When F_O-V_O in corundum (aluminum(III) oxide) (q = 0, S = 1/2, approximately C1 symmetry) is calculated with DD-PBE0 on HSE06 geometries, the total spin population on the Al atoms is 0.69 electrons, the total spin population on the F atoms is 0.09 electrons and the total spin population on the O atoms is 0.22 electrons.
We ran PBEsol on HSE06 geometries on V_N in aluminium nitride (S = 1/2 center, net charge +2, symmetry ~C3v) and found that its total spin population on the Al atoms is 0.70 electrons and its total spin population on the N atoms is 0.29 electrons.